With r2SCAN+rVV10, we obtain for ordered Ba<sub>0.2</sub>Sr<sub>0.8</sub>O [I4/mmm, #139] a theoretical band gap of 2.58 eV. Calculations on Mn<sub>2</sub>O<sub>6</sub>Te [R3, #146] with r2SCAN+U yield a crystal density of 5.10 g/cc and a formation energy ΔE<sub>cp</sub> relative to the most competing phases of 44 meV atom⁻¹. Measurements on Mn2O6Te (trirutile, P42/mnm) find a density of 5.72 g/cm³ (powder, X-ray density).